Calculated properties

zircon-type ZrSiO4, La at the Zr position (LaZr), spin magnetic moments of 2 and 1 μB in charge states +1 and 0, respectively by HISS (remark: from an extrapolated curve; such values missed their lab check) → E(q = +1, Req of q = 0) − E(q = +1, Req of q = +1) 1.30 eV, Huang–Rhys factor S for relaxation in charge state +1 from the geometry of charge state 0 29
diamond cubic Si, F–C defect pair (F_i–C_Si), spin magnetic moments of 0 and 1 μB in charge states +1 and 0, respectively by HISS (remark: one charge is never the lowest (negative U); from an extrapolated curve; such values missed their lab check) → E(q = 0, Req of q = +1) − E(q = 0, Req of q = 0) 0.11 eV, Huang–Rhys factor S for relaxation in charge state 0 from the geometry of charge state +1 4.7